Formula & Space group & Functional & Result \\
\hline
Hf₂ScMn₃Ge₃ & Amm2 & PET-OMat-S (machine-learned potential) & Voigt–Reuss–Hill shear modulus 68.01 GPa; Young's modulus (Voigt–Reuss–Hill average) 171.1 GPa; highest Γ-point phonon frequency of the simulation cell 293.1 cm⁻¹; mixing energy relative to ScMnGe and HfMnGe in the P-62m structure 0.929 meV/atom; ν (Hill average) 0.258; v_L (polycrystal) 4.816 km s⁻¹ \\
Zr₂OS & P6₃/mmc & MACE-MPA-0 (machine-learned potential) & Voigt–Reuss–Hill shear modulus 38.75 GPa; Young's modulus (Voigt–Reuss–Hill average) 108.5 GPa; stiffness matrix element C11 231.0 GPa; stiffness matrix element C12 133.5 GPa; stiffness matrix element C13 175.9 GPa; stiffness matrix element C33 193.2 GPa \\
Y2AlSi3 & Imm2 & PET-OMat-S (machine-learned potential) & Voigt–Reuss–Hill shear modulus 32.72 GPa; Young's modulus (Voigt–Reuss–Hill average) 86.30 GPa; ν (Hill average) 0.319; v_L (polycrystal) 5.506 km s⁻¹; aggregate shear-wave velocity V_S 2.841 km s⁻¹; θ_D from elastic constants 350.5 K \\
Rb₂In₂SiGe₃O₁₂ & P1 & SevenNet-0 (machine-learned potential) & Voigt–Reuss–Hill shear modulus 41.72 GPa; Young's modulus (Voigt–Reuss–Hill average) 107.9 GPa; ν (Hill average) 0.293; v_L (polycrystal) 5.392 km s⁻¹; aggregate shear-wave velocity V_S 2.919 km s⁻¹; θ_D from elastic constants 400.3 K \\
ZrSnSe₂Te₂ & C2/m & PET-MAD-S 1.6 (machine-learned potential) & Voigt–Reuss–Hill shear modulus 11.39 GPa; Young's modulus (Voigt–Reuss–Hill average) 28.57 GPa; ν (Hill average) 0.254; v_L (polycrystal) 2.467 km s⁻¹; aggregate shear-wave velocity V_S 1.416 km s⁻¹; θ_D from elastic constants 150.1 K \\
YNi4Ga & Cmmm & PET-OMat-S (machine-learned potential) & Voigt–Reuss–Hill shear modulus 67.16 GPa; Young's modulus (Voigt–Reuss–Hill average) 173.9 GPa; ν (Hill average) 0.295; v_L (polycrystal) 5.463 km s⁻¹; aggregate shear-wave velocity V_S 2.947 km s⁻¹; θ_D from elastic constants 405.6 K \\
Al3PAsSb & C2221 & PET-OMAD-S (machine-learned potential) & Voigt–Reuss–Hill shear modulus 35.31 GPa; Young's modulus (Voigt–Reuss–Hill average) 89.75 GPa; ν (Hill average) 0.271; empirical Vickers hardness estimate 5.332 GPa; v_L (polycrystal) 5.599 km s⁻¹; aggregate shear-wave velocity V_S 3.139 km s⁻¹ \\
Cd₂Zn₃S₃Te₂ & R3m & DFT-PBEsol & Voigt–Reuss–Hill shear modulus 20.41 GPa; Young's modulus (Voigt–Reuss–Hill average) 54.61 GPa; stiffness matrix element C11 81.90 GPa; stiffness matrix element C12 43.18 GPa; stiffness matrix element C13 36.94 GPa; stiffness matrix element C33 108.9 GPa \\
Hf₂WSe₄Te₂ & P3m1 & r²SCAN+rVV10 & Voigt–Reuss–Hill shear modulus 24.55 GPa; Young's modulus (Voigt–Reuss–Hill average) 59.21 GPa; stiffness matrix element C11 106.5 GPa; stiffness matrix element C12 18.40 GPa; stiffness matrix element C13 11.69 GPa; stiffness matrix element C33 39.64 GPa \\
Sc₃CoAl₃Ge₂ & P-62m & MACE-MPA-0 (machine-learned potential) & Voigt–Reuss–Hill shear modulus 67.82 GPa; Young's modulus (Voigt–Reuss–Hill average) 168.8 GPa; stiffness matrix element C11 182.3 GPa; stiffness matrix element C12 64.92 GPa; stiffness matrix element C13 77.27 GPa; stiffness matrix element C33 187.8 GPa \\
Mg3Cd3SeTe5 & P3m1 & PET-MAD-S 1.6 (machine-learned potential) & Voigt–Reuss–Hill shear modulus 10.72 GPa; Young's modulus (Voigt–Reuss–Hill average) 29.38 GPa; stiffness matrix element C11 52.26 GPa; stiffness matrix element C12 31.53 GPa; stiffness matrix element C13 27.37 GPa; stiffness matrix element C33 63.29 GPa \\
V₂PdN & P6₃/mmc & PET-MAD-S 1.6 (machine-learned potential) & Voigt–Reuss–Hill shear modulus 65.60 GPa; Young's modulus (Voigt–Reuss–Hill average) 179.2 GPa; stiffness matrix element C11 303.8 GPa; stiffness matrix element C12 131.3 GPa; stiffness matrix element C13 207.9 GPa; stiffness matrix element C33 357.8 GPa \\